Simulation summary

Formula; Symmetry; System; Theory; Result
LaGa2; P6/mmm; -; optB88-vdW; "density of states within about 0.2 eV of the Fermi level 0.539 states/eV per atom; mean Fermi velocity 4.567 10⁵ m/s"
AuIn2; Fm-3m; +1% biaxial strain in the (110) plane, other dimensions held; GGA-PBEsol; "density of states within about 0.2 eV of the Fermi level 0.348 states/eV per atom; mean Fermi velocity 11.52 10⁵ m/s; energy relative to the unstrained cell 1.964 meV/atom; mean in-plane stress, positive in tension 1.423 GPa"